DFT results

At the rev-vdW-DF2 level, RhCl(CO) adsorbed on Rh(111) precovered with 6.0 CO per nm² (1.01 nm² cell) shows a net Bader charge of the adsorbate of -0.26 e, an adsorbate-induced work function change of -0.45 eV and an ω$_{max}$ of the adsorbate (harmonic) of 1843 1/cm. At the r2SCAN+rVV10 level, OH adsorbed on TiN(111), with a full layer of NH in the places of the next N (coverage 1.08 per nm², intact) (remark: an idealized termination; a bond of the surface opens) shows a net Bader charge of the adsorbate of -0.62 e, a work function shift upon adsorption of 0.01 eV and an absolute value of the Hirshfeld magnetic moment on the adsorbate of 0.00 Bohr magnetons. According to rev-vdW-DF2, SiF$_{2}$I adsorbed on Ni-terminated δ-Ni$_{2}$Si(100) (axes b < a < c) (remark: a bond is so stretched that an adsorbate may be little more than its pieces) has a net Bader charge of the adsorbate of 0.05 e, a ΔΦ$_{ads}$ at an area of 1.05 nm² per adsorbate of 0.31 eV and an ω$_{max}$ of the adsorbate (harmonic) of 858 1/cm. According to rev-vdW-DF2, CH3CH2CH2C adsorbed on Si-terminated ZrSi2(021) (axes c < a < b) has a net Bader charge of the adsorbate of -1.70 e, a ΔΦ$_{ads}$ at an area of 0.92 nm² per adsorbate of -0.47 eV and an ω$_{max}$ of the adsorbate (harmonic) of 3010 1/cm.